Calculated properties

crystal & case & functional & remark & result \\
\hline
clean (111) surface of copper & C atom (in CO; bonded to O, and to Cu of the surface) of reacted Cr(CO)6 (split into C5CrO5 (on Cu) and CO (on Cu)), adsorbed at a surface density of 1.14 × 10¹⁴ per cm² & PBEsol ΔSCF on r²SCAN+rVV10 geometries & not checked against measurements; other products may be lower & ΔBE(C 1s) vs. C bonded to O and Cr in Cr(CO)6(g), bare-surface work function added -2.44 eV \\
(Mg, V)-codoped w-AlN with Mg on 16.7% and V on 8.33% of cation sites & unstressed single-domain crystal, disorder represented by a single Al36Mg8V4N48 quasirandom cell & r2SCAN meta-GGA & the same calculation in r2SCAN+rVV10 missed its lab check & piezoelectric charge constant d33 7.2 pm/V; piezoelectric charge constant d31 -2.7 pm/V; piezoelectric charge constant d15 -2.2 pm/V; thin-film piezoelectric coefficient d33,f along c, substrate-clamped 5.21 pm/V \\